Calculated properties

the reaction Mo(CO)6* → Mo(CO)5* + CO* on Mo(110) precovered with 11.4 O per nm², 1.75 nm² cell
functional: rev-vdW-DF2
remark: the layer has a lower arrangement that the search missed; the layer rearranges into a higher form than its reference, and a lower one may exist
Mo-C distance in the transition state (breaking bond): 3.00 Å
magnitude of the transition state's imaginary frequency (rigid slab): 52 cm-1
net Bader charge on the adsorbate in the transition state: -1.43 e
zero-point correction to the forward barrier: 0.00 eV

reaction Mo(NH2)Cp2* → Mo(NH2)(Cp)* + (Cp)* on Mo/N-terminated β-Mo2N(001)
functional: rev-vdW-DF2
Mo-C distance in the transition state (breaking bond): 2.61 Å
magnitude of the transition state's imaginary frequency (rigid slab): 103 cm-1
net Bader charge on the adsorbate in the transition state: -1.07 e
zero-point correction to the forward barrier: -0.06 eV